Computed values

Crystal; Theory; Remark; Result
amorphous tin indium oxide (In/(Sn+In) = 0.4); r²SCAN+rVV10; "a learned potential made the glass; this method failed its lab check; its conductivities tend to be low"; 600 K thermal conductivity by the Allen-Feldman (AF) method 0.898 W/(m K)
amorphous Ta0.75Ba0.13Ge0.12O2.25; DFT-r2SCAN; a learned potential made the glass; static dielectric constant 16.095
amorphous B59Si41 oxide; r²SCAN+rVV10; a learned potential made the glass; "harmonic heat capacity at 100 K 0.310 J g⁻¹ K⁻¹; harmonic heat capacity at 150 K 0.459 J g⁻¹ K⁻¹; harmonic heat capacity at 200 K 0.591 J g⁻¹ K⁻¹; harmonic heat capacity at 250 K 0.707 J g⁻¹ K⁻¹; harmonic heat capacity at 300 K 0.809 J g⁻¹ K⁻¹; harmonic heat capacity at 400 K 0.974 J g⁻¹ K⁻¹"
amorphous SnHfOx (Sn:Hf = 74:26); r²SCAN+rVV10; a learned potential made the glass; density 7.32 g/cm³